Simulation summary

## low quartz (SiO2), magnesium–fluorine defect pair (Mg_Si–F_i), charge -2, spin 1/2, about C1 symmetry, nucleus: Si with 4 O at 1.59 to 1.62 Å, 3.25 Å from the atom with the most spin
DD-PBE0 on HSE06 geometries results
spin-up minus spin-down electron count in the atom's Voronoi cell: -0.001 electrons

## amorphous HfO2 with 6.7 OH groups/nm², C atom (bonded to 2 H, N and C; one of 3 alike) of intact adsorbed NEt3, at a coverage of 0.84/nm²
r²SCAN+rVV10 results
remark: one small patch, and a learned potential made the glass
d(C–H): 1.09 Å
d(C–N): 1.48 Å
C–C bond length: 1.52 Å
Δz above the uppermost heavy atom of the adsorbate-free surface: -0.9 Å

## non-crystalline InGaZnO4, O atom (neighbours Ga at 1.85 Å (which has 4 O), Ga at 1.85 Å (4 O), In at 2.21 Å (5 O); 3.04 Å from the defect) at an O vacancy (charge +1; the missing O was bonded to 1 In and 3 Zn; nearest metals Zn at 1.9 Å, Zn at 2.1 Å, In at 2.1 Å, Zn at 2.5 Å and Ga at 3.3 Å)
DFT (r2SCAN) results
remark: not checked against measurements; a learned potential made the glass; it may ionize in a larger cell; this form is never the stable one in HSE06
one-third of the trace of the ¹⁷O hyperfine tensor: -40.3 MHz
¹⁷O hyperfine tensor eigenvalue closest to zero: -33.6 MHz
¹⁷O HFC tensor principal value of intermediate magnitude: -33.7 MHz
principal value of A(¹⁷O) with the largest magnitude: -53.4 MHz

## clean ruthenium (0001) surface, reaction RuCp2 → C10H9Ru* + H* (by C-H scission; RuCp2 = bis(cyclopentadienyl)ruthenium) at a full inhibitor layer of butanethiol (bound by BuSH → C4H9S* + ½ H2; 5.7 per nm²), less one molecule per cell,, in-plane cell area 1.57 nm²
rev-vdW-DF2//r²SCAN+rVV10 results
remark: not checked against measurements
final-state energy with products adsorbed, relative to reactants at infinite separation: 0.55 eV

## the gas-phase dissociative electron attachment e⁻ + BMe(PH3) → B(PH3)⁻ + CH3
CCSD(T)//ωB97X-D3(BJ) results
remark: not checked against measurements; a ground state's spin is unsure
thermochemical onset at 0 K: 2.82 eV

## (2×1)-reconstructed Ge(100) surface with each dimer atom capped by a single H, etch step (*Ge)2GeF2 + HCl(g) → (*Ge)GeClF2 + *GeH (HCl breaking the Ge-Ge back bond; once the site has reacted with 1 HF), A_cell = 1.28 nm²
rev-vdW-DF2//r²SCAN+rVV10 results
remark: not checked against measurements
energy of adsorption before reaction (negative = favourable): -0.30 eV
E_rxn (product minus isolated reactants): -0.14 eV

## the gas-phase reaction Fe(acac)2 → Fe(acac) + acac, acac: acetylacetonato
ωB97M(2)//PBE0-D3(BJ) results
remark: not checked against measurements; a ground state's spin is unsure
reaction enthalpy for bond cleavage at 298 K: 476.2 kJ mol⁻¹

## clean tungsten (110) surface, inhibitor layer of isopropanol (bound by iPrOH → C3H7O* + ½ H2), in-plane cell area 1.48 nm²
optB88-vdW//r²SCAN+rVV10 results
remark: r2SCAN+rVV10 missed its lab check on layers' densities and losses
stepwise reaction energy per added molecule for a coverage increase from 0 to 0.7 molecules/nm²: -1.84 eV
stepwise reaction energy per added molecule for a coverage increase from 0.7 to 1.3 molecules/nm²: -1.90 eV
stepwise reaction energy per added molecule for a coverage increase from 1.3 to 2 molecules/nm²: -1.88 eV
stepwise reaction energy per added molecule for a coverage increase from 2 to 2.7 molecules/nm²: -1.79 eV
stepwise reaction energy per added molecule for a coverage increase from 2.7 to 3.4 molecules/nm²: -1.56 eV
stepwise reaction energy per added molecule for a coverage increase from 3.4 to 4 molecules/nm²: -1.14 eV

## Ir [Fm-3m], freestanding 1.11 nm (111) film, 5 atomic planes, ordered array of 7.8 Cl adatoms per nm² on the upper surface, at 300 K, current flow in the [1-21] direction
DFT (r2SCAN) results
remark: not checked against measurements; the adsorbed atoms are so close that they probably repel and overlap
ballistic electrical conductance per unit width with a rigid -0.2 eV shift of the Fermi level: 21.5 G₀/nm
ballistic electrical conductance per unit width with a rigid -0.1 eV shift of the Fermi level: 21.6 G₀/nm
ballistic electrical conductance per unit width with a rigid +0.1 eV shift of the Fermi level: 20.6 G₀/nm
ballistic electrical conductance per unit width with a rigid +0.2 eV shift of the Fermi level: 20.9 G₀/nm

## amorphous Al2O3 with 7.2 OH per nm², reaction O-H* + HfI4 → O-HfI3* + HI, 1.11 nm² cell
optB88-vdW//r²SCAN+rVV10 results
remark: not checked against measurements; one patch of a glass that a learned potential made; other bonds change too; the slab has a lower form
final-state energy with products adsorbed, relative to reactants at infinite separation: -1.48 eV
reaction energy from the separated reactants to the separated products: -0.94 eV
desorption energy of the gaseous by-product: 0.54 eV

## bulk SnO2 (P42/mnm) in which As substitutes for 6.25 mol% of the Sn (dopant density 1.7×10²¹ cm⁻³), periodic neutral impurities, r2SCAN lattice of the undoped host, spin-orbit coupling neglected
DFT (r2SCAN) results
remark: not checked against measurements
band-unfolding weight on the Fermi surface: 57 %
projection of the band onto As atoms at the Fermi surface: 19 %
wavefunction weight of the undoped band on the replaced atom at k_F: 3.2 %

## gaseous AlMe(OH)2, name: dihydroxo(methyl)aluminium
ωB97X-D3(BJ) results
net atomic charge of aluminum in the Hirshfeld scheme: 0.66 e
q_Hirshfeld(CH₃): -0.16 e
q_Hirshfeld per OH ligand: -0.24 e